[r²SCAN+rVV10] non-crystalline HfO₂ carrying 6.7 OH per nm² of surface, Cl atom (bonded to Nb; Cl-Nb 2.32 Å; one of 3 alike) of intact adsorbed NbCl5, coverage 0.84 × 10¹⁴ cm⁻² (remark: one small patch, and a learned potential made the glass; a bond of the surface opens): height relative to the topmost heavy atom of the surface before adsorption = 3.9 angstrom